Calculated properties

Task: estimate the LDA result for Hf2ZrBa3O9 in No. 123 (+3% uniaxial strain along [001]).
Answer: m_e* 0.48 m_0

Q: What does PBE+D3(BJ) give for AuNaClI in No. 25?
A: The D_calc is 5.951 g/cc, the unit cell dimension a is 4.549 angstrom, the b is 5.086 angstrom, the c-axis length is 4.610 angstrom and the average distance from the Na site to its 8 nearest neighbors is 3.165 angstrom.